Calculated properties

We ran GGA-PBEsol on a neutral interstitial Ar atom in CsSrN$_9$ (C2/c, monoclinic) (44-atom cell, from the pure elements) and found that its ΔE$_f$ is 1.2 eV.
When the neutral Au vacancy (site 4 of 4) in AuAgIn (P3m1, trigonal) (48-atom cell, from the pure elements) is calculated with PET-OMat-S (machine-learned potential), the ΔE$_f$ is 0.3 eV.
We ran r2SCAN meta-GGA on a neutral Bi interstitial in FeBi2F8 (C2/m) (33-atom cell, from the pure elements) and found that its ΔE$_f$ is 3.1 eV.
When the neutral Hf vacancy in Hf$_2$CSi (P6$_3$/mmc, hexagonal) (32-atom cell, from the pure elements) is calculated with r2SCAN meta-GGA (remark: doubtful: it includes the strain energy of another functional's geometry), the ΔE$_f$ is 4.9 eV.